DFT results

r2SCAN+rVV10 predicts that the coincidence interface of Ir(111) with two sheets of graphene (matched at 13:16 surface cells, rotated by 13.9°, graphene strained by -0.5% and -0.5%) (remark: not checked against measurements; an idealized interface) has a work of cleaving inside the Ir, leaving its interfacial layer attached of 6.01 J/m2.

r2SCAN predicts that the coincidence interface of Ir(111) with Si-terminated 3C-SiC(111) (matched at 4:3 surface cells, rotated by 30°, SiC strained by 1.9% and 1.9%) (remark: not checked against measurements; an idealized interface) has a work of cleaving inside the Ir, leaving its interfacial layer attached of 4.22 J/m2.

RPBE predicts that the coincidence interface of Ir(111) with bcc Ta(110) (matched at 6:5 surface cells, rotated by 19.5°, Ta strained by 0.8% and -1.3%) (remark: not checked against measurements; an idealized interface) has a work of cleaving inside the Ir, leaving its interfacial layer attached of 2.92 J/m2.

r2SCAN predicts that the coincidence interface of Ir(111) with Ti(0001) (matched at 16:13 surface cells, rotated by 13.9°, Ti strained by 2.7% and 2.7%) (remark: not checked against measurements; an idealized interface; the interface's composition is only metastable) has a work of cleaving inside the Ir, leaving its interfacial layer attached of 3.47 J/m2.

r2SCAN+rVV10 gives the coincidence interface of Ir(111) with N-terminated WC-type TaN(0001) (matched at 16:13 surface cells, rotated by 13.9°, TaN strained by 2.7% and 2.7%) (remark: not checked against measurements; an idealized interface) a work of cleaving inside the Ir, leaving its interfacial layer attached of 5.55 J/m2.